Computed values

compound  space group  theory  result
Fe2B3  P6_3/mmc, no. 194  r2SCAN  interband contribution to ε2 at 3 eV 17; interband contribution to ε2 at 5 eV 8.3
Pd2In2Al  P-3m1, no. 164  r2SCAN  interband contribution to ε2 at 3 eV 14; interband contribution to ε2 at 5 eV 7.5
Th3Bi2N2  C2/m, no. 12  r2SCAN+rVV10  interband contribution to ε2 at 0.5 eV 6.8; interband contribution to ε2 at 0.75 eV 10; interband contribution to ε2 at 1 eV 5.8; interband contribution to ε2 at 1.25 eV 8.3; interband contribution to ε2 at 1.5 eV 8.2; interband contribution to ε2 at 2 eV 11
Th4AmO10  I4/mmm, no. 139  r2SCAN  interband contribution to ε2 at 0.5 eV 3.7; interband contribution to ε2 at 0.75 eV 0.02; interband contribution to ε2 at 1 eV 0.34; interband contribution to ε2 at 1.25 eV 0.69; interband contribution to ε2 at 1.5 eV 0.71; interband contribution to ε2 at 2 eV 0.33